Task: estimate the TASK on r2SCAN geometries result for crystalline InGaZnO₄ (R3m) containing 7.7×10²⁰ cm⁻³ of substitutional Zr on 6.25% of the Ga positions (crystal with separate Ga and Zn layers, neutral dopants in a periodic supercell, undoped r2SCAN lattice parameters, without SOC) (remark: not checked against measurements).
Answer: rigid-band EF − E_CBM of the pure host at equal electron concentration 0.918 eV and rigid-band density of states at the Fermi level of the undoped host at the same electron concentration 1.5e+21 per eV per cm³

Task: estimate the TASK on r2SCAN geometries result for GaN (P63mc) with S on 1.39% of the N sites (6.1×10²⁰ cm⁻³) (periodic array of neutral dopants, at the undoped r2SCAN lattice, no spin-orbit coupling) (remark: not checked against measurements).
Answer: rigid-band EF − E_CBM of the pure host at equal electron concentration 0.943 eV and rigid-band density of states at the Fermi level of the undoped host at the same electron concentration 1.3e+21 per eV per cm³

Q: What does LAK on r2SCAN geometries give for bulk SnO₂ (P42/mnm) in which H substitutes for 2.08 mol% of the O (dopant density 1.1×10²¹ cm⁻³) (non-SOC calculation, ordered array of neutral impurities, host at its undoped r2SCAN lattice constants) (remark: not checked against measurements; the Fermi level is uncertain)?
A: The electron Fermi energy referenced to the conduction band edge is 0.886 eV.

Task: estimate the HSE06 on r2SCAN geometries result for β-Ga₂O₃ (C2/m) with 4.17% Ge occupancy of the Ga sublattice (N_Ge = 1.6×10²¹ cm⁻³) (charge-neutral periodic doping, site bonded to 4 oxygen atoms, cell fixed to the undoped r2SCAN lattice, dopant site symmetry m, no spin-orbit interaction) (remark: not checked against measurements; another form is close in energy, and other methods may prefer it).
Answer: Fermi level position above the CBM (pristine host, same electron density, compensating jellium) 1.434 eV

Q: What does r2SCAN give for heavily As-doped Si₃Ge (P-4m2) with 2.08% substitution on the Si sublattice (7.5×10²⁰ cm⁻³) (ordered alloy, periodic array of neutral dopants, site beside 2 Si and 2 Ge, at the undoped r2SCAN lattice, site symmetry mm2, no spin-orbit coupling) (remark: not checked against measurements; another form is close in energy, and other methods may prefer it)?
A: The rigid-band EF − E_CBM of the pure host at equal electron concentration is 0.403 eV and the rigid-band density of states at the Fermi level of the undoped host at the same electron concentration is 4.2e+21 per eV per cm³.

Q: What does TASK on r2SCAN geometries give for Si (Fd-3m) doped with 1.85 at.% substitutional Bi (9.2×10²⁰ cm⁻³) (non-SOC calculation, ordered array of neutral impurities, host at its undoped r2SCAN lattice constants) (remark: not checked against measurements)?
A: The rigid-band EF − E_CBM of the pure host at equal electron concentration is 0.270 eV and the rigid-band density of states at the Fermi level of the undoped host at the same electron concentration is 6.2e+21 per eV per cm³.

Task: estimate the TASK on r2SCAN geometries result for heavily germanium-doped InAs (F-43m, 1.1×10²¹ dopant atoms/cm³ on 6.25% of the indium sites) (neutral dopants in a periodic supercell, lattice constants fixed at the undoped r2SCAN+rVV10 values, without SOC) (remark: not checked against measurements; the sampled k-points may miss some valleys).
Answer: Fermi level position above the CBM (pristine host, same electron density, compensating jellium) 1.399 eV

Q: What does HSE06 on r2SCAN geometries give for zirconium-doped In₂O₃ (Ia-3) with [Zr_In] = 1.9×10²¹ cm⁻³ (6.25% of that sublattice) (uncharged dopants in a regular array, each next to 6 oxygen atoms, r2SCAN lattice as before doping, point symmetry 2 at the dopant, SOC ignored) (remark: not checked against measurements; another form is close in energy, and other methods may prefer it)?
A: The Fermi level position above the CBM (pristine host, same electron density, compensating jellium) is 1.774 eV.

Q: What does r2SCAN give for 3C-SiC (space group F-43m) doped with 3.0×10²¹ cm⁻³ Sb occupying 6.25% of the Si sites (non-SOC calculation, ordered array of neutral impurities, host at its undoped r2SCAN lattice constants) (remark: not checked against measurements)?
A: The Fermi level position above the CBM (pristine host, same electron density, compensating jellium) is 0.963 eV.

Q: What does LAK on r2SCAN geometries give for InAs (space group F-43m) doped with 2.8×10²⁰ cm⁻³ Sn occupying 1.56% of the In sublattice (neutral dopants in a periodic supercell, lattice constants fixed at the undoped r2SCAN+rVV10 values, without SOC) (remark: not checked against measurements)?
A: The rigid-band EF − E_CBM of the pure host at equal electron concentration is 1.073 eV and the rigid-band density of states at the Fermi level of the undoped host at the same electron concentration is 1.8e+21 per eV per cm³.

Q: What does HSE06 on r2SCAN geometries give for 3C-SiC (space group F-43m) doped with 1.8×10²¹ cm⁻³ Sb occupying 3.7% of the C sites (non-SOC calculation, ordered array of neutral impurities, host at its undoped r2SCAN lattice constants) (remark: not checked against measurements)?
A: The rigid-band EF − E_CBM of the pure host at equal electron concentration is 0.728 eV and the rigid-band density of states at the Fermi level of the undoped host at the same electron concentration is 4.2e+21 per eV per cm³.

Task: estimate the LAK on r2SCAN geometries result for 3C-SiC (F-43m) with Sb on 1.56% of the C sites (7.6×10²⁰ cm⁻³) (periodic array of neutral dopants, at the undoped r2SCAN lattice, no spin-orbit coupling) (remark: not checked against measurements).
Answer: rigid-band EF − E_CBM of the pure host at equal electron concentration 0.410 eV and rigid-band density of states at the Fermi level of the undoped host at the same electron concentration 3e+21 per eV per cm³